Simulation summary

LAK run on Hg₄SSeTe₂ (space group P3m1), +2.4% uniaxial strain along [0001], other dimensions held finished: calculated energy band gap = 0.00 eV
LDA+U run on Sr₂TiZrO₆ (space group P4/mmm) finished: calculated energy band gap = 2.61 eV
DFT-r2SCAN run on LiBaLaHf₃O₉ (space group P3m1) finished: calculated energy band gap = 3.99 eV
optB88-vdW run on Fe₂AsBr (space group P6̄m2), no spin finished: calculated energy band gap = 0.00 eV
revPBE run on B3 titanium nitride finished: calculated energy band gap = 0.00 eV [experimental value: TiN (rock-salt (B1), Fm-3m): band gap = 0 eV (a metal, no gap)]
DFT-PBEsol run on GeSi₂O₆ (space group C222) finished: calculated energy band gap = 4.41 eV
AM05 run on PdNiGe (space group P3m1) finished: calculated energy band gap = 0.00 eV
DFT-HSE06 run on In₂PAs (space group P4̄m2), at 4 GPa finished: calculated energy band gap = 0.83 eV